GeSb2Se4 (R3m) | r²SCAN+rVV10 | average volume per atom: 26.0 Å^3/atom
SnH4 (C2/c) | HSE06 hybrid DFT | theoretical minimum direct band gap: 6.35 eV
TiV3(331) surface (Fm-3m) | r2SCAN meta-GGA | surface energy γ: 2.26 J/m²
HgZn2Te3 (Cc) | G₀W₀@r²SCAN (with r²SCAN's spin-orbit coupling added) | theoretical minimum direct band gap (G0W0+SOC): 1.30 eV | lowest direct bandgap relative to the fundamental bandgap (one-shot GW with spin-orbit interaction): 0.00 eV